First-principles data

rev-vdW-DF2 gives a 5-atom platinum cluster supported on the bare (10-10) surface of wurtzite ZnO (most favorable adsorption geometry found, cluster unreacted with the surface) (remark: the same calculation in r2SCAN+rVV10 missed its lab check; the program warned about an electronic state) a per-atom atomisation energy of the adsorbed cluster into gas-phase atoms, leaving the clean slab of 4.35 eV.